{"formula": "In4Sb2S3", "sg": "P-3m1", "xc": "r2SCAN+rVV10", "remark": "doubtful: it includes the strain energy of another functional's geometry", "E_form [eV per atom]": -0.37}
{"formula": "Cd2MgS3", "sg": "P-3m1, #164", "case": "+4.5% isotropic strain within the (0001) plane", "xc": "RS-DDH", "calculated electronic band gap [eV]": 1.81}
{"formula": "Cd2Zn4Te5Se", "sg": "Cm, #8", "xc": "PET-MAD-S 1.6 (machine-learned potential)", "transverse acoustic velocity vT in polycrystalline form [km s⁻¹]": 1.873, "θD from the mean sound velocity [K]": 201.6}
{"formula": "TaNiP2", "sg": "P6_3/mmc, #194", "xc": "SevenNet-l3i5 (machine-learned potential)", "atomic volume [Å³/atom]": 14.1}
{"formula": "Ti2Zr2GeSi", "sg": "P4mm", "xc": "LAK", "calculated electronic band gap [eV]": 0.00}
{"formula": "HfBa2S4", "sg": "I4/mmm, #139", "xc": "HLE16", "median energy of optical transitions [eV]": 5.412}
{"formula": "GaAl4As3Sb2", "sg": "R3m", "xc": "B1WC", "calculated electronic band gap [eV]": 1.30}
{"formula": "SiC2N4", "sg": "Pn-3m, #224", "case": "P = 1 GPa", "xc": "r2SCAN+D4", "remark": "without LO-TO splitting", "highest Γ-point phonon frequency [cm^-1]": 2484}
{"formula": "V2Ta2CN", "sg": "Imm2, #44", "xc": "DFT (PBEsol)", "E_form [eV per atom]": -0.65}
{"formula": "In2KCs2I5", "sg": "C2/m, #12", "xc": "DFT (LDA)", "K0 [GPa]": 16}
{"formula": "ordered Mg0.5Cd0.5Sc", "sg": "P4/mmm, #123", "xc": "PET-OMat-S (machine-learned potential)", "remark": "without LO-TO splitting", "highest Γ-point phonon frequency [cm^-1]": 262}
{"formula": "La4SeS3Po2", "sg": "Cm, #8", "xc": "DFT (PBEsol)", "average distance from S to its 4 nearest neighbors [Å]": 2.836, "average distance from Se to its 4 nearest neighbors [Å]": 2.890}